Simulation summary

A film with its surfaces parallel to the (010) planes of TaW (about 12 Å thick ({110} on the underlying cubic axes), with Nb for the outermost Ta) was studied in GGA-PBE, where its E_vac − EF equals 4.61 eV. The (0001) surface of D019 MgCd3 [P63/mmc] (7.6 Å film) was studied in r²SCAN, where its E_vac − EF equals 4.10 eV. BFeNi(010) surface [Ima2] (10.0 Å film) was studied in PW91, where its E_vac − EF equals 4.03 eV. Within GGA-PBEsol, Fe₂GeSi(010) surface [Pmn2₁] (5.5 Å film) is found to have an E_vac − EF of 4.83 eV. A (010) film of Ca2SnGe (about 9 Å thick (on the ordered crystal's own axes), with Sr for the outermost Ca) was studied in GGA-PBEsol, where its E_vac − EF equals 3.21 eV. alpha′-CoFe(110) surface (16.1 Å film) was studied in optB88-vdW, where its E_vac − EF equals 5.06 eV. Within GGA-PBE, GeNi₂Si(110) surface [Pmm2] (4.6 Å film) is found to have an E_vac − EF of 4.75 eV. N₃NbTa₂(010) surface [Imm2] (4.5 Å film) was studied in GGA-PBEsol, where its E_vac − EF equals 4.29 eV. AuGaLi(110) surface [F-43m] (6.4 Å film) was studied in GGA-PBEsol, where its E_vac − EF equals 3.64 eV. A film with its surfaces parallel to the (110) planes of AsPdSe (about 9 Å thick, with Te for the outermost Se) was studied in r²SCAN, where its E_vac − EF equals 4.81 eV. Within LDA, a (001) film of HfC (about 12 Å thick, with Zr for the outermost Hf) is found to have an E_vac − EF of 4.26 eV. Within GGA-PBEsol, D019 Co₃Nb(0001) surface (8.3 Å film) is found to have an E_vac − EF of 5.05 eV.